First-principles data

Formula & Space group & Theory & Theoretical bandgap energy [eV] \\
\hline
Ga4AlN2Sb3 & #160 & HSE03 & 0.00 \\